Formula	Space group	Case	Theory	Surface energy σ [J/m²]
Cs4TeO5	I4	(110) surface	r²SCAN+rVV10	0.34